When Cu(CH3CH(CH3)NC(CH2)NCH(CH3)CH3) adsorbed on Al/Cu-terminated η2-CuAl(001) (axes b < c < a) is calculated with r²SCAN+rVV10//rev-vdW-DF2 (remark: the same calculation in rev-vdW-DF2 missed its lab check), the reaction energy to form it from solid copper and gaseous CH₄, NH₃ and H₂ is 6.61 eV.

We ran r²SCAN on P bound to a monovacancy in W (Pm3̄n) (the lowest of the inequivalent W sites, P next to 10 W) (remark: rough, from a coarse k-mesh) and found that its V_rel is -2.9 Å³.

When an O atom (bonded to 1 Ga and 3 Zn; 3.86 Å from the defect) at interstitial H (charge -1; as a hydroxyl; nearest metals Zn at 2.3 Å, Zn at 2.3 Å, Zn at 2.4 Å, Zn at 2.4 Å and Zn at 2.5 Å) in amorphous GaZnO_x (Ga/Zn = 1/5) is calculated with HSE06 on r²SCAN geometries (remark: such values missed their lab check; a learned potential made the glass; it may ionize in a larger cell; metals trap two of the electrons, and in HSE06 such forms are almost never as stable as charge +1; includes a lasting rearrangement of the glass), the ¹⁷O QCC (C_Q) is -3.00 MHz.

When an H atom (neighbours Ga at 1.61 Å (which has 3 O), Zn at 1.73 Å (3 O); nearest O at 2.39 and 2.66 Å) at an O vacancy holding two H (charge 0; as two H on metals; the missing O was bonded to 2 Ga and 1 Zn; nearest metals Ga at 1.7 Å, Ga at 1.9 Å, Zn at 2.0 Å, Ga at 3.0 Å and Ga at 3.2 Å) in amorphous GaZnO_x (Ga/Zn = 5/1) is calculated with r²SCAN (remark: such values missed their lab check, which had only other elements; a learned potential made the glass), the ²H quadrupole coupling constant C_Q is 0.100 MHz and the quadrupolar asymmetry is 0.04.